Computed values

Crystal	Space group	Functional	Hole mass (harmonic mean over directions) [m_e]	Shear modulus (Hill average) [GPa]	Young's modulus (Hill average) [GPa]	Energy relative to the Cmm2 order [meV/atom]	Poisson's ratio (Hill average)
Sn3Ti2O10	Cmmm	PBE	1.706	93.49	240.3	-3.809	0.285